Computed values

At the r2SCAN with HSE06 band edges level, tin incorporated on the antimony sublattice in stibiocolumbite (NbSbO4) (in the growth regime where the defect forms most readily) (remark: further charges may be stable) shows a charge-state +1 formation energy (E_F at the VB maximum) of -0.29 eV.
At the r²SCAN level, IrMgF6 [P312] shows an electric field gradient (EFG) V_zz at iridium nuclei of 46.1 ×10²¹ V/m² and a quadrupole asymmetry parameter for iridium of 0.00.
At the r2SCAN+rVV10 level, 1L-MoSe2/W(111) shows a vacuum-level shift ΔE_vac upon sheet adsorption of 0.196 eV.
According to r²SCAN, YPtGe2 [Cmcm] has an electric field gradient (EFG) V_zz at platinum nuclei of -7.94 ×10²¹ V/m² and a quadrupole asymmetry parameter for platinum of 0.72.
According to r²SCAN, SnAu2Sr [Pnma] has an electric field gradient (EFG) V_zz at gold nuclei of -25.8 ×10²¹ V/m² and a quadrupole asymmetry parameter for gold of 0.62.
According to r2SCAN with HSE06's shift, Ga11Te89 glass has a theoretical Tauc gap of 0.662 eV.
At the r2SCAN with HSE06 band edges level, cobalt incorporated on the zinc sublattice in PdZnSr2O5 [Cmc2_1] (remark: further charges may be stable) shows a transition level (+3/+1) above E_v of 0.17 eV.
At the r²SCAN level, the (100) surface plane of Bi2CaO6 [P4_2/mnm] (outermost layer O, subsurface 2 O and CaBi2) shows a mean in-plane tensile surface stress of -0.6 N/m.
According to r²SCAN, PrBS3 [Pna2_1] has a one-dimensional r.m.s. amplitude of vibration of praseodymium atoms at 298 K of 0.094 angstrom, a one-dimensional r.m.s. amplitude of vibration of boron atoms at 298 K of 0.098 angstrom and a one-dimensional r.m.s. amplitude of vibration of sulfur atoms at 298 K of 0.103 angstrom.
According to r2SCAN with HSE06 band edges, niobium incorporated on the titanium sublattice in TiBaO3 [C222_1] (Wyckoff site 4a, (x, y, z) = (0.03, 0, 0), atomic chemical potentials minimizing the defect formation energy) (remark: further charges may be stable) has a charge-state +1 formation energy (E_F at the VB maximum) of -3.06 eV and a charge-state 0 formation energy (E_F at the VB maximum) of 0.44 eV.
According to r²SCAN, PdCo2Te3 [P2_1/m] has a Weiss temperature θ_W of 57 K.
At the r2SCAN+SOC level, VOF [Pmn2_1] shows an anisotropy constant K of 0.13 MJ/m³ and an E_MCA of 0.027 meV per magnetic atom.